r²SCAN gives NH4Cl (P-43m) a distance of the first peak above the first inflection of 0.5 eV.

r²SCAN gives Rb4Si5O12 (P42/n) a volume of 16.7 Å³ per atom.